Computed values

Task: estimate the HSE06 hybrid DFT result for a complex of the La vacancy and H at an interstitial site (V_La–H_i) in hexagonal lanthanum sesquioxide (space group P-3m1) (remark: the host may rearrange around v_La–H_i(+1); the host may rearrange around v_La(0)).
Answer: binding energy (positive if they attract) (v_La(0) + H_i(+1) → v_La–H_i(+1)) 1.08 eV

Task: estimate the r²SCAN with HSE06 band edges result for N on O's site in BiScO3 (space group C2/c) (site 8f at 0.16 0.46 0.37).
Answer: unpaired electrons (charge +3) 0.00, unpaired electrons (charge +1) 0.00, unpaired electrons (charge 0) 1 and unpaired electrons (charge -1) 0.00

Task: estimate the r²SCAN with HSE06 band edges result for the N vacancy (V_N) in calcium titanium nitride (Ca4TiN4) (space group P-1) (Wyckoff position 2i (0.03, 0.29, 0.89), at the chemical potential limit that most favours the defect) (remark: further charges may be stable).
Answer: formation energy with Fermi level in mid gap 0.14 eV

Q: What does r²SCAN with HSE06 band edges give for H at an interstitial site (H_i) in kesterite CZGeS (space group I-4) (growth conditions most conducive to defect formation)?
A: The formation energy with Fermi level at valence band top (charge +1) is 0.91 eV, the formation energy with Fermi level at valence band top (charge 0) is 2.54 eV and the formation energy with Fermi level at valence band top (charge -1) is 3.31 eV.

Q: What does DD-RSH-CAM give for a Te-on-Al antisite defect (Te_Al) in Al2TeSe2 (space group I4_1md)?
A: The transition level above valence band (+3/+2) is 0.06 eV, the transition level below conduction band (+3/+2) is 3.73 eV, the transition level above valence band (+2/+1) is 0.36 eV, the transition level below conduction band (+2/+1) is 3.42 eV, the transition level above valence band (+1/0) is 1.08 eV and the transition level below conduction band (+1/0) is 2.70 eV.

Task: estimate the r²SCAN+rVV10 with HSE06 band edges result for the Be vacancy (V_Be) in cadmium beryllium selenide (Cd3BeSe4) (space group P-43m).
Answer: emission width at 300 K (electron capture at charge -1) 0.41 eV

Task: estimate the HSE06 hybrid DFT result for substitutional Ti on the Hf site (Ti_Hf) in baddeleyite-type hafnium(IV) oxide (remark: shallow levels aren't counted).
Answer: highest stable charge 1 e and lowest stable charge -2 e

Q: What does RPA+ on HSE06's orbitals give for Al-vacancy-assisted migration of Al-site Mg in wurtzite aluminium nitride (charge state -4) (remark: The guest and the vacancy have formal charges of one sign, so they may repel, and be kept together only by the definition; this method missed its lab check)?
A: The migration barrier (within the (0 0 1) plane) is 2.35 eV.

Task: estimate the r²SCAN with HSE06 band edges result for a Ca-on-Ga antisite defect (Ca_Ga) in calcium selenogallate (space group Fddd) (Wyck. 32h, x/a = 0.08, y/b = 0.3, z/c = 0.25, allowed chemical potentials that minimize the defect's E_f) (remark: further charges may be stable).
Answer: formation energy with Fermi level at valence band top (charge 0) 2.04 eV and formation energy with Fermi level at valence band top (charge -1) 2.76 eV

Task: estimate the r²SCAN with HSE06 band edges result for a Sn-on-N antisite defect (Sn_N) in magnesium tin nitride (space group I-42d) (atomic chemical potentials pinned by the products of host decomposition).
Answer: formation energy with Fermi level at valence band top (charge +3) 1.53 eV, formation energy with Fermi level at valence band top (charge +2) 2.75 eV, formation energy with Fermi level at valence band top (charge +1) 3.96 eV, formation energy with Fermi level at valence band top (charge 0) 5.57 eV and formation energy with Fermi level at valence band top (charge -1) 8.20 eV

Task: estimate the HSE06 hybrid DFT result for the (010) surface of Cu2FeSiS4 (space group Pmn21) (ending in Cu2S2 over SiS, from the bulk band edges).
Answer: ionization energy 5.90 eV

Task: estimate the r2SCAN meta-GGA result for a complex of a substitutional Al dopant and a substitutional S dopant (Al_Si–S_Si) in diamond cubic elemental silicon (space group Fd-3m) (remark: at or just beyond a band edge in HSE06).
Answer: transition level above valence band (0/-1) 0.89 eV